Computed values

When GeSiCSn (P3m1, trigonal) is calculated with DFT-PBE, the density of states within about 0.2 eV of the Fermi level is 0.057 states/eV per atom.
We ran PET-MAD-S 1.6 (machine-learned potential) on Mg$_2$Cd$_4$BeSe$_7$ (R3m, rhombohedral) and found that its formation energy is -0.9 eV per atom.
We ran DFT-PBE on TaN (P63mc) and found that its density of states within about 0.2 eV of the Fermi level is 0.206 states/eV per atom and its mean Fermi velocity is 3.236 10⁵ m/s.
When Au$_3$CuSn$_4$ (P$\bar{3}$m1, trigonal) is calculated with PET-OMat-S (machine-learned potential), the elastic constant C44 is 25.06 GPa, the Poisson's ratio (Hill average) is 0.354, the longitudinal speed of sound in a polycrystal is 3.146 km/s, the transverse speed of sound in a polycrystal is 1.493 km/s and the elastic Debye temperature is 176.5 K.